Computed values

When the (001) surface of TlPb2Cl2F5 [C2/m] is calculated with r2SCAN+rVV10, the γ_surf is 0.23 J m-2.

We ran r2SCAN on the (001) face of YTa6Ru3 [P4/mmm, #123] and found that its γ_surf is 1.75 J m-2.